When rock-salt MgO with 6 Be for Mg in 16 formula units (one quasi-random cell, stress-free, space group P1, pseudocubic axes a ≤ b ≤ c) is calculated with PBEsol (remark: not checked against measurements; the rock-salt cell is probably only metastable; the rock-salt cell is far from its ideal form; includes local shifts around the defects), the mean polar displacement Δ_Mg along a is 0.048 Å, the polar displacement parallel to b averaged over magnesium sites is 0.072 Å, the avg. Mg polar shift ∥ c is 0.003 Å and the polarization estimated from nominal ionic charges is 36.0 μC cm⁻². When Al dopant on the Hf site at the 180° (100) domain wall in orthorhombic Pca2_1 Hf0.5Zr0.5O2 (tetragonal distortion pattern retained, polar layers in registry, alternating (001) cation planes, q = -1, defect at fractional coordinates (0, 0, 0) of the nonpolar parent, 51 Å² of wall per defect) is calculated with HSE06 on r²SCAN+rVV10 geometries (remark: not checked against measurements; the two domains differ here, though by symmetry they shouldn't; uncorrected for its images' field, which can attract the wall), the absolute energy difference between the two domains is 0.025 eV. When interstitial H in amorphous In-Ga-Zn oxide (In:Ga:Zn = 5:1:6) (162-atom sample no. 2) is calculated with HISS + transition-state theory with r²SCAN prefactors (remark: a learned potential made the glass; the activation energy is too high, to judge by measurements), the base-10 logarithm of the defect diffusivity in cm²/s at 100 °C in the +1 charge state is -16.1, the base-10 logarithm of the defect diffusivity in cm²/s at 200 °C in the +1 charge state is -12.7, the base-10 logarithm of the defect diffusivity in cm²/s at 300 °C in the +1 charge state is -10.6 and the base-10 logarithm of the defect diffusivity in cm²/s at 400 °C in the +1 charge state is -9.3. We ran ωB97M-V/C-PCM//B3LYP-D4 on Si–Si bond cleavage in the SiGe cluster model Si(GeH3)(SiH3)(OH)-SiH3 by HF2⁻ in aqueous solution (plus 3 explicit H2O, etchant conc. 1 M, proceeding associatively) (remark: this method missed its lab check; no saddle was found, so a constrained structure stands in for it) and found that its free energy of the second transition state (Si–Si bond breaking) with respect to the isolated reactants at 25 °C is 70.0 kJ/mol. We ran r²SCAN+rVV10 with HSE06 band edges on the point defect O_i in hexagonal BN (Δμ_i = 0 for all elements, relative to the elemental phases) (remark: a lower state may be missing; not checked against measurements) and found that its defect formation energy E^f for a mid-gap Fermi level is 1.25 eV and its equilibrium charge state for a mid-gap Fermi level is -1 e. When the gas-phase ion-pair formation e⁻ + C3F6 → CF3CCF2⁺ (rearranged) + F⁻ + e⁻ (parent molecule: hexafluoropropene) is calculated with ωB97M-V//ωB97X-D3(BJ) (remark: not checked against measurements), the minimum energy thermochemically required for the reaction at 0 K is 9.45 eV. We ran r²SCAN+rVV10 on an isolated Mn adatom on the clean, Ti-terminated TiN(111) surface (unreacted with the surface) (remark: this method missed its lab check; the slab's magnetism may be an artefact) and found that its binding energy relative to the free atom (positive = bound) is 3.05 eV. When HF-induced Si–Si bond scission in the silicon model cluster Si(SiH3)3–SiH3 in the aqueous phase (plus 3 explicit H2O, etchant conc. 1 M, proceeding associatively) is calculated with LC-ωPBE-D3(BJ)/SMD//B3LYP-D4 (remark: this method missed its lab check; the change with temperature is unreliable), the decadic logarithm of the Eyring–Polanyi rate per bond in s⁻¹ at 80 °C with etchant at 1 mol dm⁻³ is -11.7. When a substrate-free ZrO2 film 8 cation layers thick, cut parallel to the (-101) plane of the monoclinic P21/c crystal (surface loading of 3 H2O for every 35 Å² of each face) is calculated with r²SCAN+rVV10 (remark: not checked against measurements), the average bond length d_avg between surface OH and its 3 coordinating cations is 2.32 Å, the average Bader charge of surface OH bonded to 3 cations is -0.71 e, the average bond length of surface H2O bonded to 1 metal atom is 2.29 Å and the average Bader charge per surface H2O with 1 cation neighbor is -0.02 e. When bulk SiGe (F-43m) in which Ga substitutes for 6.25% of the Si (N_Ga = 1.5×10²¹ cm⁻³) (neutral dopants arranged periodically in an ordered alloy, fixed undoped r2SCAN cell, without spin-orbit interaction) is calculated with LAK on r²SCAN geometries (remark: not checked against measurements), the undoped-host L-valley offset E_L − E_c is 0.451 eV and the L-valley energy relative to the conduction band edge (doped minus undoped) is 0.017 eV. When the bcc Mo(110) / one sheet of graphene / bcc W(110) junction (listed from the bottom up, matched at 8:11:8 surface cells, strained by up to 2.3%, each crystal's close-packed rows turned from the last one's by 11° then 11°, taking the sheet's zigzag rows) is calculated with LAK + Landauer transport (remark: the same calculation in r2SCAN missed its lab check on sharp joins of pure metals; an idealized interface; a layer is distorted or partly rebuilt), the RA product is 2.45 fΩ m², the mean electron reflection probability for incidence from the lower Mo is 74.7 %, the mean probability of electron backscattering into the upper W for incidence from that side is 61.2 % and the Landauer conductance per unit cross-sectional area is 0.2778 ×10¹⁵ S/m². When V_O + H near the interface of a-Al2O3 on a-SiO2 (d_int = 0.6 Å (in a-Al2O3, from interface #1)) is calculated with r²SCAN (remark: one site in one model; this method missed its lab check), the Si–H separation at charge state +1 is 1.469 Å, the harmonic Si-H stretch frequency at charge +1 is 2301 cm⁻¹, the fundamental Si-H stretch frequency (anharmonic), charge state +1 is 2241 cm⁻¹, the harmonic Si-D stretch wavenumber at charge state +1 is 1656 cm⁻¹ and the anharmonic Si-D stretching frequency, charge state +1 is 1624 cm⁻¹.